First-principles data

CoPdGe4 (No. 166), neutral Pd_Co, 24-site supercell, all Δμ = 0 relative to the elemental phases
functional: DFT-PBEsol
remark: doubtful: it relaxed to a cell whose proportions differ from the given one's by over 8%
E_f: 0.11 eV

KMgAuSe2 (No. 13), neutral O_i, 30-site supercell, all Δμ = 0 relative to the elemental phases
functional: TM
remark: doubtful: it includes the strain energy of another functional's geometry
E_f: -1.28 eV